Simulation summary

We ran vdW-DF-cx on RuTi$_2$(100) surface in No. 139 (4.6 Å film) and found that its vacuum work function is 3.18 eV.

When a neutral Hf vacancy defect in hafnium zirconate (HfZrO$_4$) in No. 109 (24-atom cell) is calculated with DFT-r2SCAN (remark: doubtful: the cell isn't fully relaxed), the net μ$_{spin}$ per cell is 4 μB and the largest atomic spin magnetic moment is 0.795 μB.

We ran PET-OMat-S (machine-learned potential) on Zn-site Cd (site 4 of 4) in Hg$_3$Te$_7$Zn$_4$ in No. 8 (1 in 12) and found that its substitutional energy is -0.03 eV.

When Co$_3$Fe$_2$Si$_3$ in No. 38 is calculated with PET-OMat-S (machine-learned potential) (remark: doubtful: the cell and its end members may not have kept one structure), the enthalpy of mixing ΔH$_{mix}$ from the Cmmm end members Fe$_5$Si$_3$ and Co$_5$Si$_3$ is 16.91 meV/atom.

When an isolated sheet of CdI2-type cobalt dibromide (1 layer) is calculated with rVV10, the net spin moment is 1.00 μB per atom.

We ran DFT-HSE06 on Sc2As in P4/nmm and found that its density of states within about 0.4 eV of the Fermi energy is 0.542 states/eV per atom.

When In-site Zn (4-fold site) in AsGa$_2$In$_2$N$_3$ in No. 160 (1 in 8) is calculated with DFT-HSE06 (remark: doubtful: it includes the strain energy of another functional's geometry), the substitutional energy is -0.11 eV.

When a sheet of MnCoO4 in C2/m (3 layers) is calculated with DFT-r2SCAN, the electron affinity χ is 7.73 eV.

When Sn substituting for Al (site 1 of 5) in InAl5P4Sb2 in P3m1 (1 in 15) is calculated with DFT-HSE06, the substitutional energy is 1.95 eV.

We ran rev-vdW-DF2 on the (001) surface of Ta2Al in I41/amd (19.4 Å film) (remark: doubtful: it includes the strain energy of another functional's geometry) and found that its surface energy per unit area is 2.31 J m-2.

We ran DFT-r2SCAN on GeNiZr(10$\bar{1}$0) surface in No. 186 (3.5 Å film) and found that its density of states within about 0.2 eV of the Fermi energy is 1.511 states/eV per atom.

We ran DFT (LDA) on AsCrMoP$_3$ in No. 8 and found that its density of states within about 0.4 eV of the Fermi energy is 0.418 states/eV per atom.

We ran rVV10 on CaCl$_6$Mn in No. 5 and found that its ΔE$_f$ is -1.64 eV/atom.

When a thin (11$\bar{2}$0)-oriented layer of FeO$_2$Pt (about 8 Å thick (on the ordered crystal's own axes), with Ni for the outermost Fe) is calculated with DFT-PBEsol, the net spin moment is 0.22 μB per atom.

We ran B1WC on a neutral Se vacancy defect (site 2 of 2) in Cd$_2$S$_2$SeZn in No. 8 (24-atom cell) and found that its computed largest gap near E$_F$ is 2.183 eV and its computed ε(lowest unoccupied) − ε(highest occupied) is 2.183 eV.

We ran DFT-HSE06 on a thin (100)-oriented layer of AuPdSb$_2$Sn$_6$ (about 12 Å thick (on the ordered crystal's own axes), with Pb for the outermost Sn) and found that its computed energy gap is 0.00 eV.